First-principles data

PET-MAD-S 1.6 (machine-learned potential) gives Pt4W [I4/m] a K_0 of 258 GPa. rVV10 gives Al2PtRh [P4/mmm] an atomic volume of 14.4 Å^3/atom. r²SCAN predicts that V10MnCuSi4 [I-42m] has a ΔH_mix relative to V5MnSi2 (P-4m2) and V5CuSi2 (P-4m2) of -12.94 meV/atom. HSE gives BeCs2O2 [C2/m] a formation enthalpy of -1.83 eV per atom. PET-OMat-S (machine-learned potential) gives substitutional Sn on the As site (Sn_As) in a sheet of AsCo2Te2 (substitution level 1/7) a substitution energy E_sub of 0.35 eV. rev-vdW-DF2 gives a neutral Pt-site vacancy (V_Pt) in Pd4PtSe8 [R-3m] (supercell size: 52 atoms) (remark: doubtful) a DOS within ~0.4 eV of E_F of 0.406 states/eV per atom. HSE predicts that a neutral Sn-site vacancy (V_Sn) (3-fold site) in ordered Sn0.5Ge0.5S0.25Te0.75 [R3m] (supercell size: 32 atoms) has a theoretical widest band gap in the vicinity of the Fermi level of 0.618 eV and a theoretical HOMO-LUMO gap of 0.000 eV. GGA-PBEsol predicts that a (11-20)-oriented surface of Co5Fe3 [P3m1] (4.9 Å thin film) (remark: doubtful: the cells may differ in a second way, such as a distortion that only some of them made, so their differences needn't come from the stated change) has a magnetic moment of 2.11 μ_B/atom.